Simulation summary

Formula  Space group  System  Method  Remark  Result
methylated amorphous SiO2 with 2.8 Si-CH3/nm² and 1.4 OH/nm² (model of SiOCH)  -  reaction O-H* + GeCl4 → O-GeCl3* + HCl, in-plane cell area 1.45 nm², pressure of the gas 10 Pa  transition-state theory on r2SCAN+rVV10  this method missed its lab check on sticking probabilities; one patch of a glass that a learned potential made; the slab may have a lower form  Arrhenius activation energy at 250 °C, relative to the adsorbed state 0.97 eV; log10 of the forward prefactor in s⁻¹ at 250 °C, with the adsorbed state as the initial state 11.3; log10[k(250 °C)/s⁻¹] for the adsorbed precursor state reacting 2.0; log10 of the rate constant of the reverse reaction in s⁻¹ at 250 °C 3.2; lg of the reactive collision probability at the surface at 250 °C -10.3
w-GaN:La with La at 16.7% of cation sites  -  σ = 0, Ga40La8N48 SQS (one configuration), homogeneous P reversal, wurtzite → h-BN-like → inverted wurtzite  HSE06 on r2SCAN+rVV10 geometries  not checked against measurements  ΔEsw (switching barrier) 399.3 meV per formula unit
monoclinic HfO2  P21/c  Mg on Hf's site next to N on O's site, charge +2, spin 1/2, on the O site with 3 Hf at a mean 2.08 Å, about C1 symmetry, nucleus: Hf with 7 O at 2.04 to 2.25 Å, 3.06 Å from the atom with the most spin  HSE06  the isotropic part lacks core polarization  smallest-magnitude principal value of the ¹⁷⁷Hf hyperfine tensor 23.1 MHz; ¹⁷⁷Hf principal hyperfine coupling constant (middle by magnitude) 23.3 MHz; ¹⁷⁷Hf A-tensor eigenvalue of largest magnitude 32.4 MHz
the gas-phase dissociative electron attachment e⁻ + GaCl3(NCMe) → GaCl2(NCMe)⁻ (as loosely held pieces) + Cl  -  NCMe: acetonitrile  PBE0-D3(BJ)//ωB97X-D3(BJ)  not checked against measurements  thermochemical reaction threshold ΔE(0 K) 1.43 eV
wurtzite AlN  P63mc  interstitial Ag, with the pure elements as reservoirs  HSE06  a lower state may be missing; not checked against measurements  formation energy with the Fermi level at midgap 7.67 eV; energetically most favorable charge state, Fermi level halfway between VBM and CBM 1 e; defect formation energy at the valence band maximum (q = +2) 4.53 eV; defect formation energy at the valence band maximum (q = +1) 4.87 eV; defect formation energy at the valence band maximum (q = -1) 14.76 eV
an isolated pair of neutral Br and Y atoms  -  lowest electronic state found, classical scattering by the repulsive part of the potential, by centre-of-mass energy  scalar-relativistic MP2  not checked against measurements; less sure, as one determinant describes the pair poorly  momentum-transport cross section for collisions at 100 eV 4.93 Å²; momentum-transport cross section for collisions at 300 eV 2.96 Å²; momentum-transport cross section for collisions at 1000 eV 1.53 Å²; momentum-transport cross section for collisions at 3000 eV 0.809 Å²
SiHCl3* → SiHCl2* + Cl* step on the Si-terminated IrSi(011) slab (axes b < a < c)  -  -  harmonic transition-state theory on RPBE//rev-vdW-DF2  the path may rise further; only an estimate, as no saddle converged  lg(k_rev/s⁻¹) at 300 °C, site-normalised, unit coverages -2.0; log10 of the reactive sticking coefficient at 300 °C -7.8
hydrogen loss from adsorbed COOH (COOH* → CO2* + H*) on the Mo/Si-terminated (110) slab of tetragonal MoSi2  -  -  RPBE//rev-vdW-DF2  not checked against measurements  reaction energy relative to isolated adsorbed species, without coadsorbate interactions -0.01 eV
the gas-phase dissociative ionization e⁻ + TiCl3(OSiMe3) → TiCl2(OSiMe3) + Cl⁺ + 2 e⁻  -  -  ωB97M-V//ωB97X-D3(BJ)  not checked against measurements  thermochemical reaction threshold ΔE(0 K) 16.79 eV
Rh  Fm-3m  Ag migration by the vacancy mechanism, path: the lowest for long-range travel, on Rh's site, paired with a vacancy of Rh  PBEsol  this method missed its lab check  migration barrier at a hydrostatic volumetric strain of -1.5% 2.108 eV; migration barrier at a hydrostatic volumetric strain of +1.5% 1.956 eV; lowest migration barrier over all orientations under -2% biaxial strain in the (111) plane 2.103 eV; lowest migration barrier over all orientations under +2% biaxial strain in the (111) plane 1.840 eV; minimum hopping barrier among orientations at ε = -1% under uniaxial stress σ ∥ [100] 1.981 eV; minimum hopping barrier among orientations at ε = +1% under uniaxial stress σ ∥ [100] 1.908 eV
gas-phase reaction HfCp2H2 → HfCp2H + H  -  -  a collision-limit estimate on CCSD(T)//PBE0-D3(BJ)  not checked against measurements  upper limit of log10 k∞ (k∞ in s⁻¹) at 200 °C -17.5; upper limit of log10 k∞ (k∞ in s⁻¹) at 300 °C -11.6; upper limit of log10 k∞ (k∞ in s⁻¹) at 400 °C -7.4
pair of neutral Mg and Tc atoms in vacuum  -  lowest state found, referenced to the free atoms  scalar-relativistic CCSD(T)  not checked against measurements  interaction energy at a separation of 1.4 Å 18.38 eV; interaction energy at a separation of 1.5 Å 12.25 eV; interaction energy at a separation of 1.6 Å 8.222 eV; interaction energy at a separation of 1.8 Å 3.718 eV; interaction energy at a separation of 2 Å 1.811 eV; interaction energy at a separation of 2.2 Å 0.887 eV
reactant complex of the gas-phase ligand exchange Ir(EtCp)(chd) + AlCl3 → Ir(chd)Cl + Al(EtCp)Cl2  -  singlet; chd: 1,3-cyclohexadiene  r2SCAN-D4//ωB97X-D3(BJ)  not checked against measurements  ΔH(298 K) relative to separated reactants -73.5 kJ mol⁻¹
gaseous Ti(NEtMe)  -  name: (ethylmethylamido)titanium  ωB97X-D3(BJ)  a ground state's spin is unsure  zero-point vibrational energy 2.988 eV
the aqueous cleavage of the Ga-As bond of Ga(OH)2(H2O)-AsH2 (a cluster model of GaAs) by water  -  no further explicit waters, etchant at 1 mol/L, hydrolysis  LC-ωPBE-D3(BJ)/SMD//B3LYP-D4  this method missed its lab check; the metal has fewer neighbors than in many solids, so may react far more easily than its film; the metal may hold too few waters; ωB97M-V's barriers on metals are below measured ones  ΔG‡ at 25 °C (maximum rise in G from the reactants or any prior minimum) 84.0 kJ mol⁻¹; base-10 logarithm of the per-bond Eyring rate (s⁻¹) in neat water at 25 °C -1.9
aqueous [HfF(OH)5]²⁻  -  octahedral, singlet  B3LYP-D4/C-PCM with 12 explicit outer waters  -  mean bond length ⟨Hf–F⟩ 2.090 angstrom; average Hf–O(hydroxide) bond length 2.109 angstrom; no. of H-bonds donated to outer H₂O 3; number of hydrogen bonds donated to the solute by outer-shell water molecules 11
amorphous InGaZnO4 of low density (5.53 g/cm³)  -  11 O atoms (those within 4 Å of the defect) at an O vacancy (charge +2; the missing O was bonded to 2 Ga and 1 Zn; nearest metals Ga at 1.8 Å, Zn at 2.0 Å, Ga at 2.1 Å, Ga at 3.3 Å and Ga at 3.7 Å)  r2SCAN  not checked against measurements; a learned potential made the glass; without the cell's charged background, about 0.2 eV higher per unit of positive charge  mean O 1s binding energy shift in the initial-state approximation, relative to the same atoms without the defect 0.31 eV
Al5W  P6322  tungsten atoms randomly occupying aluminum lattice sites, concentration 8% on the aluminum sublattice, 6.2 per 100 sites overall  PBEsol  -  D_calc 6.90 g cm⁻³; volumetric strain with respect to the ideal crystal with an equal number of sites (error bar of at least 0.5 percentage points) 0.1 %
pair of neutral Be and Tc atoms in vacuum  -  lowest state found, referenced to the free atoms  scalar-relativistic r2SCAN  not checked against measurements; r2SCAN's free Tc atom has a configuration that isn't the lowest in CCSD(T)  interaction energy at a separation of 0.7 Å 133.1 eV; interaction energy at a separation of 0.8 Å 80.67 eV; interaction energy at a separation of 0.9 Å 48.81 eV; interaction energy at a separation of 1 Å 29.75 eV; interaction energy at a separation of 1.1 Å 18.22 eV; interaction energy at a separation of 1.2 Å 10.90 eV
H/Si0.5Ge0.5(100)-(2×1) with two H per dimer, one on each atom  -  surface Si atom (bonded to H, Si and Ge, and to O of the adsorbate; level with the adsorbate-free surface's top heavy atom) beside reacted SOCl2 (split into ClOS (on Si) and Cl (on Ge)), coverage 0.82 × 10¹⁴ cm⁻²  PBEsol ΔSCF on r2SCAN+rVV10 geometries  its lab check passed, but had no case like this; one random arrangement of the alloy; other products may be lower  EB(Si 2p3/2) (adsorbate-free surface E_vac = 0, calibrated to one experimental line) 104.92 eV; XPS chemical shift of Si 2p3/2 from the substrate component 0.84 eV
surface step MoOCl4* + B* → MoOCl3* + BCl* on the (321) face of molybdenum  -  -  r2SCAN+rVV10//rev-vdW-DF2  this method puts whole depositions too far uphill  reaction energy relative to isolated adsorbed species, without coadsorbate interactions -0.90 eV
RuAl  Pm-3m  free-standing 1.04 nm thick (100) film, 7 atomic layers, both faces Al-terminated, with 5.6 O atoms/nm² adsorbed in an ordered layer on the top face, 300 K, current along [011]  PBEsol on rescaled r2SCAN geometries  not checked against measurements  G_ball/W 9.66 G₀/nm; ballistic electrical conductance divided by cross-section area 0.719 ×10¹⁵ S/m²; ratio of ballistic conductance per cross-sectional area to that of the bulk 0.524; conductivity relative to bulk at the same constant relaxation time 0.472; ballistic conductance normalized to the clean-film value in the same crystallographic direction 0.920
SiCl(CH3)2* → SiClCH3* + CH3* on Cu(111)  -  -  harmonic transition-state theory on r2SCAN+rVV10//rev-vdW-DF2  the same calculation in rev-vdW-DF2 missed its lab check on barriers  log10 of the forward rate coefficient in s⁻¹ at 200 °C 0.4; log10 of the forward rate coefficient in s⁻¹ at 300 °C 2.6; log10 of the forward rate coefficient in s⁻¹ at 400 °C 4.1; lg(k_rev/s⁻¹) at 300 °C, site-normalised, unit coverages 8.4
elementary step Mo(CO)5* + * → Mo(CO)4* + CO* on Si-terminated Mo3Si(110)  -  -  harmonic transition-state theory on rev-vdW-DF2  this method missed its lab check on barriers; a bond is so stretched that an adsorbate may be little more than its pieces; the saddle is mainly another motion than the bond's breaking  log10 of the forward rate coefficient in s⁻¹ at 200 °C 9.7; log10 of the forward rate coefficient in s⁻¹ at 300 °C 10.3; log10 of the forward rate coefficient in s⁻¹ at 400 °C 10.7